Simulation summary

Formula, Space group, System, Theory, Remark, Result
Cu₂Al, "P3̄m1, trigonal", -, r2SCAN meta-GGA, -, volume per atom 12.3 A^3/atom
HfRuRhIn, "F4̄3m, cubic", "neutral antisite Rh on the Hf sublattice (Rh_Hf), 32-atom supercell, referenced to the pure elements", PET-OMAD-S (machine-learned potential), -, formation energy E_f 3.11 eV
Ti₆PdSn, "Pm3̄, cubic", -, DFT (PBEsol), -, electronic density of states near the Fermi level (within about 0.4 eV) 1.208 states/eV per atom
ordered Al₀.₅Ga₁.₅Te₅, "P1, triclinic", -, TASK, -, computed band gap Eg 1.02 eV
La₂Ir₂Ni, "C2/m, monoclinic", -, r2SCAN+rVV10, -, electronic density of states near the Fermi level (within about 0.4 eV) 0.590 states/eV per atom
YGaAl₂N₄, "Pm, monoclinic", "Ga-site Pb (Pb_Ga), 1/4 substitution", r2SCAN meta-GGA, -, substitution energy E_sub 3.91 eV
NbSi, "P2₁3, cubic", "(001) facet, 10.0 Å slab", HSE12s+SOC, -, work function 3.99 eV
LiLuSTe, "P3m1, trigonal", "(112̄0) facet, 8.2 Å slab", HISS+SOC, -, ionisation energy 5.95 eV
Ba₂Cu₂SSe₂, "C2/m, monoclinic", -, r2SCAN meta-GGA, -, computed largest eigenvalue gap in the neighborhood of the Fermi level 1.281 eV; computed energy of the lowest unoccupied state relative to the highest occupied state 1.281 eV
RhCu₇, "Fm3̄m, cubic", "neutral Cu vacancy (V_Cu) (next to 10 Cu and 2 Rh), supercell size: 32 atoms", SOGGA, -, electronic density of states near the Fermi level (within about 0.4 eV) 0.521 states/eV per atom
Ni7Si, Fm-3m, "neutral Si vacancy, 32-atom cell", r2SCAN meta-GGA, doubtful, net μ_spin per cell 16.21 Bohr magnetons
Ba₂MnZn₂As₂O₂, "I4/mmm, tetragonal", "neutral As vacancy (V_As), supercell size: 36 atoms", DFT-LDA, -, electronic density of states near the Fermi level (within about 0.4 eV) 0.237 states/eV per atom; net μ_spin per cell 17.61 Bohr magnetons; largest atomic spin magnetic moment 4.143 Bohr magnetons
Sr₆Pt₂Pd, "P3̄1m, trigonal", "(101̄0) facet, 12.7 Å slab", DFT (PBEsol), -, work function 2.76 eV
NiCu8, I4/mmm, "Mn substituting for Cu (next to 10 Cu and 2 Ni), 1 in 24", SOGGA, -, electronic density of states near the Fermi level (within about 0.4 eV) 0.378 states/eV per atom; spin polarization near the Fermi level -3.37 %; net μ_spin per cell 3.93 Bohr magnetons; largest atomic spin magnetic moment 3.420 Bohr magnetons
Ta₂Cr₂O₁₁, "R3̄m, rhombohedral", "O-site H (H_O) (site 3 of 3), 1/22 substitution", rVV10, -, net μ_spin per cell 0.996 Bohr magnetons
Mo2GaC MAX phase, P63/mmc, "Cr substituting for Ga, 1 in 8", HSE03, -, electronic density of states near the Fermi level (within about 0.4 eV) 0.469 states/eV per atom; spin polarization near the Fermi level 4.99 %; net μ_spin per cell 3.872 Bohr magnetons; largest atomic spin magnetic moment 3.861 Bohr magnetons
Sr3GeO, Imma, -, DFT (PBEsol), doubtful, Poisson's ratio from the Hill-averaged bulk and shear moduli 0.333; longitudinal sound velocity vl (polycrystalline) 4.012 km/s; shear sound speed (polycrystalline) 2.008 km/s; Debye temperature from elastic constants 228.8 K
ordered YSc₀.₅In₀.₅N₂, "C2/m, monoclinic", "neutral Y vacancy (V_Y) (site 2 of 2), 32-atom supercell, referenced to the pure elements", AM05, doubtful: it includes the strain energy of another functional's geometry, formation energy E_f 8.75 eV
HgGeSe, P3m1, "(11-20) surface, 5.9 Å film", HSE06 hybrid DFT, doubtful: this k-mesh is coarse for a metal, CBM depth below vacuum 3.63 eV
ScPd₅In₂, "I4/mmm, tetragonal", "neutral In vacancy (V_In), 32-atom supercell, referenced to the pure elements", SCAN+rVV10, doubtful: it includes the strain energy of another functional's geometry, formation energy E_f 1.50 eV
CaZnSiGeN₄, "I4̄, tetragonal", -, DFT-LDA, -, enthalpy of formation -1.17 eV/atom
Ti6CuGa2, P-62m, "neutral Ga vacancy, 27-atom cell", optB86b-vdW, -, electronic density of states near the Fermi level (within about 0.4 eV) 1.468 states/eV per atom
Sc₂IrAg, "Fm3̄m, cubic", "(110) facet, 9.3 Å slab", HSE06 hybrid DFT, doubtful: it includes the strain energy of another functional's geometry, γ_surf 1.36 J/m2
ordered Mg₀.₈₇₅Zn₀.₁₂₅O, "Cm, monoclinic", "neutral Mg vacancy (V_Mg) (site 6 of 7), supercell size: 32 atoms", optB86b-vdW+U, -, net μ_spin per cell 2 Bohr magnetons; largest atomic spin magnetic moment 0.479 Bohr magnetons